DFT results

Q: What does HSE06 give for InGa3Al4N8 in P3m1 (+1.5% uniaxial strain along [0001])?
A: The calculated band gap is 2.44 eV.

Q: What does HSE06+D3 give for Bi3SbS2Te4 in R3m (-3.6% biaxial strain in the (0001) plane, other dimensions held)?
A: The calculated band gap is 0.89 eV.

Task: estimate the TM result for Rb2NaTa3Se9 in P-3m1, #164.
Answer: calculated band gap 0.00 eV

When unstrained Mg2SiO4 (forsterite, Pnma) is measured, the band gap is 8.8 eV (298 K, approximate value).
Task: estimate the PBEsol result for dimagnesium silicate (Mg2SiO4) in P-3m1, #164 ((0001) plane strained biaxially by -0.8%).
Answer: calculated band gap 4.74 eV

Task: estimate the HSE06 result for barium bismuth oxide (BaBiO3) in Pm-3m, #221 (pressurized to 1.5 GPa).
Answer: calculated band gap 0.00 eV

Q: What does HSE06 give for Li2Lu2Pd2SiGe in R3m, #160?
A: The calculated band gap is 0.62 eV.

Q: What does LAK give for KMnBiCl6 in P312, #149 (ferromagnetic order)?
A: The calculated band gap is 3.72 eV.

Task: estimate the LDA (VWN) result for UPtSn in P-62m.
Answer: calculated band gap 0.00 eV

Task: estimate the HSE12 result for titanium nitride bromide (TiNBr) in R-3m, #166 ((0001) plane strained biaxially by +0.75%).
Answer: calculated band gap 1.76 eV

Task: estimate the HISS result for Ca4Ir2Co2AlGa in C2, #5.
Answer: calculated band gap 0.00 eV

Q: What does HSE06 give for MoZn in I4/mmm, #139 ((100) plane strained biaxially by -2%)?
A: The calculated band gap is 0.00 eV.

Task: estimate the r2SCAN result for Pt9LiAg2 in P-3m1, #164 ((0001) plane strained biaxially by +1.6%).
Answer: calculated band gap 0.00 eV